Simulation summary

1. La4BiSbAsTe [P-1]: r²SCAN formation energy -1.66 eV per atom
2. Ba2Ca2Ag4TeS3F4 [I4mm]: mBEEF (remark: doubtful: it includes the strain energy of another functional's geometry) formation energy -2.14 eV per atom
3. ZnGaNS [Pmc21]: PBEsol+D3(BJ) (remark: doubtful: it includes the strain energy of another functional's geometry) formation energy -0.55 eV per atom
4. bismuth selenide [R-3c]: r²SCAN formation energy -0.36 eV per atom; vs expt.: Bi2Se3 (R-3m): formation enthalpy = -139.95 kJ/mol
5. Na2LaSbTeS3 [Pm]: HSE06 formation energy -1.28 eV per atom
6. Ti4MnAu3 [P4/mmm]: r²SCAN formation energy -0.39 eV per atom
7. Ag2RhBr6 [P-31m]: r2SCAN+D3(BJ) formation energy -0.61 eV per atom
8. Sc5SiSeS3 [Cm]: PBEsol formation energy -1.72 eV per atom
9. Li3Al2GaS6 [Cm]: LDA formation energy -1.23 eV per atom
10. RhPt2Ga2 [P-3m1]: PET-OMat-S (machine-learned potential) formation energy -0.53 eV per atom
11. Cu2SiTe3 [Fdd2]: PET-OMat-S+D3(BJ) (machine-learned potential) formation energy 0.00 eV per atom
12. Ga2Al3O8 [C2/m]: LDA (remark: doubtful: it includes the strain energy of another functional's geometry) formation energy -2.80 eV per atom
13. PdAu4Al [Amm2]: HSE06 (remark: doubtful: it includes the strain energy of another functional's geometry) formation energy -0.29 eV per atom
14. NiZnGa [P4_2/mmc]: r²SCAN formation energy -0.28 eV per atom
15. ZrAuGa [Pnma]: SevenNet-0 (machine-learned potential) (remark: doubtful: it relaxed to a cell whose proportions differ from the given one's by over 8%) formation energy -0.61 eV per atom
16. MnFeNi5Ga [Amm2]: PBEsol formation energy -0.12 eV per atom